DFT results

the gas-phase dissociation Re(OH)2 → Re(OH) + OH was studied in B2GP-PLYP-D3(BJ)//ωB97X-D3(BJ) (remark: not checked against measurements; a ground state's spin is unsure), where its D_0 equals 4.59 eV.
D0a TaNi3 (r²SCAN geometry, a < c < b setting) was studied in HSE06 + Boltzmann transport with a constant relaxation time (remark: the same calculation in r2SCAN missed its lab check on Hall coefficients for a constant mean free path; so anisotropic that a polycrystal's value can lie far from the mean), where its ordinary R_H at 295 K (H ∥ a, low-field limit, negative if electron-like) equals 5.80 ×10⁻¹⁰ m³/C, its low-field Hall coefficient R_0 for H ∥ b at T = 295 K equals 1.40 ×10⁻¹⁰ m³/C, its ordinary Hall coefficient R_0 in the low-field limit (T = 295 K, H ∥ c, negative for electrons) equals 1.79 ×10⁻¹⁰ m³/C and its ordinary Hall effect (OHE) coefficient averaged over orientations at 295 K (weak field, negative for electrons) equals 3.00 ×10⁻¹⁰ m³/C.
one Ta atom on suspended single-layer 1T-SnS2 with a closest-spaced pair of V_S, one per face was studied in HSE06+rVV10 on r2SCAN+rVV10 geometries (remark: the same calculation in r2SCAN+rVV10 missed its lab check; a lower state that displaces an atom of the sheet isn't counted), where its adsorption energy at the most stable site, relative to the isolated atom (positive = bound) equals 7.89 eV and its ΔE_min (ref. adatom on pristine sheet) equals -0.90 eV.
MeCp adsorbed on Sc/Si-terminated ScSi(010) (axes c < a < b) was studied in rev-vdW-DF2 (remark: this method missed its lab check), where its E_form using CH4 gas and H2 gas as references equals 4.27 eV.
Within r2SCAN on r2SCAN+rVV10 geometries, a Cl atom (bonded to Al) of intact adsorbed AlCl3 on clean (110) surface of NiAl (surface coverage 1.08 nm⁻²) is found to have a Bader atomic charge q(Cl) in the electronic ground state of -0.81 e, a Bader charge of Cl with the core hole (hole charge included) of -0.04 e and an adsorbate Bader electron gain in the core-hole state (overstates charge transfer) of 0.48.
V_O + N near the interface of a-Al2O3 on a-SiO2 (1.2 Å from interface 1 on the amorphous Al2O3 side) was studied in r²SCAN (remark: one site in one model; the glass itself may hold the carrier; includes a wider rearrangement of the stack; the same calculation in HSE06 missed its lab check), where its (+2/+1) charge transition level above the a-Al2O3 VBM equals 0.79 eV and its (+1/0) charge transition level above the a-Al2O3 VBM equals 0.83 eV.
Within PBE0-D3(BJ)//ωB97X-D3(BJ), the gas-phase dissociative ionization e⁻ + HfCl4(NMe3) → HfCl3(NMe3)⁺ + Cl + 2 e⁻ (remark: not checked against measurements) is found to have a thermodynamic threshold (T = 0 K) of 10.38 eV.
Within ωB97X-D3(BJ), an intermediate of the gas-phase ligand exchange Ru(CH3)Cp(CO)2 + AlH3 → RuH(CH3)(CO)2 + AlH2Cp (singlet, both breaking and forming bonds present) is found to have an Al–C distance (bond formed in the reaction) of 2.02 Å and a Mayer bond order for the aluminum–carbon bond established in the course of the reaction of 1.07.